Computed values

Task: estimate the DFT (PBE) result for an atomically thin sheet of SnGeSc4Te8.
Answer: average nearest-neighbor distance ⟨d_NN⟩ 2.871 Å, distance between the outermost atomic planes 11.46 Å, lattice parameter a 4.139 Å, b-axis lattice constant 7.167 Å and average distance from the Sc site to its 6 nearest neighbors 2.955 Å

Q: What does DFT (PBE) give for indium gallium aluminum antimonide (In2Ga3AlSb6) (space group Cm) (under +3.6% shear between [010] and [100])?
A: The average nearest-neighbor distance ⟨d_NN⟩ is 2.714 Å, the distance from indium to the closest atom in its first coordination shell is 2.804 Å and the maximum first-shell bond length around indium is 2.846 Å.

Q: What does DFT (PBE) give for barium lead zirconium oxide (BaPbZr2O6) (space group P4/mmm) (+1% biaxial strain parallel to (001), zero out-of-plane strain)?
A: The average nearest-neighbor distance ⟨d_NN⟩ is 2.285 Å, the distance from lead to the closest atom in its first coordination shell is 2.982 Å and the maximum first-shell bond length around lead is 3.007 Å.

Task: estimate the DFT (PBEsol) result for SiO2 (space group P42/mnm) (cell parameters taken from GeO2).
Answer: average nearest-neighbor distance ⟨d_NN⟩ 1.863 Å and average distance from the Si site to its 6 nearest neighbors 1.893 Å

Task: estimate the DFT (PBEsol) result for an atomically thin sheet of SnGePCl (ε_biax = +0.75% in plane).
Answer: average nearest-neighbor distance ⟨d_NN⟩ 2.497 Å, distance between the outermost atomic planes 8.249 Å, distance from germanium to the closest atom in its first coordination shell 2.433 Å and maximum first-shell bond length around germanium 2.545 Å

Q: What does rev-vdW-DF2 give for ScBN2 (space group Pmm2) (cell parameters taken from AlBN2)?
A: The average nearest-neighbor distance ⟨d_NN⟩ is 1.515 Å and the average distance from the Sc site to its 3 nearest neighbors is 1.851 Å.

Task: estimate the DFT (PBEsol) result for the W-Fe compound WFe (space group Cmmm) (-3.6% biaxial strain parallel to (001), zero out-of-plane strain).
Answer: average nearest-neighbor distance ⟨d_NN⟩ 2.520 Å, distance from tungsten to the closest atom in its first coordination shell 2.520 Å and maximum first-shell bond length around tungsten 3.016 Å

Q: What does DFT (PBE) give for Mg2GeSiO6 (space group R3) (+3% shear strain between [11-20] and [0001])?
A: The average nearest-neighbor distance ⟨d_NN⟩ is 1.862 Å, the distance from oxygen to the closest atom in its first coordination shell is 1.784 Å and the maximum first-shell bond length around oxygen is 2.258 Å.

Q: What does DFT (PBE) give for zirconium arsenide (ZrAs2) (space group Pnma) (+4.5% biaxial strain parallel to (100), zero out-of-plane strain)?
A: The average nearest-neighbor distance ⟨d_NN⟩ is 2.819 Å, the distance from arsenic to the closest atom in its first coordination shell is 2.666 Å and the maximum first-shell bond length around arsenic is 3.158 Å.

Task: estimate the DFT (PBEsol) result for In5As3Sb2 (space group I-4m2) (-2.4% biaxial strain parallel to (001), zero out-of-plane strain).
Answer: average nearest-neighbor distance ⟨d_NN⟩ 2.657 Å, distance from antimony to the closest atom in its first coordination shell 2.746 Å and maximum first-shell bond length around antimony 2.749 Å

Task: estimate the rev-vdW-DF2 result for SnCdS2 (space group P4mm) (on the lattice of SnZnS2).
Answer: average nearest-neighbor distance ⟨d_NN⟩ 2.620 Å and average distance from the Cd site to its 4 nearest neighbors 2.576 Å

Task: estimate the DFT (PBEsol) result for the Co-Pd-Ni compound Co6PdNi (space group Pm) (-4.5% biaxial strain parallel to (001), zero out-of-plane strain).
Answer: average nearest-neighbor distance ⟨d_NN⟩ 2.372 Å, distance from cobalt to the closest atom in its first coordination shell 2.360 Å and maximum first-shell bond length around cobalt 2.540 Å